fluorosilicate glass (SiOF) with 7% F (modelled as Si36F8O68), reaction Si-F + HF → Si-F + HF of one molecule with one Si-F bond, at one 1.58 Å bond picked for a low transition state, with the attacked Si bonded to F at 1.58, O at 1.60, O at 1.61 and O at 1.61 Å, and the leaving F to Si at 1.58 Å, the 2nd of 2 such, with the molecule beside it, before it reacts
functional: r2SCAN+rVV10
remark: the glass is a bond-switching model
Si···F separation of the attacked centre and the leaving atom: 1.58 Å
separation between the Si under attack and the incoming molecule's F: 4.09 Å
distance between the F of the molecule and the transferred H: 0.94 Å
F(leaving)–H(transferred) distance: 3.58 Å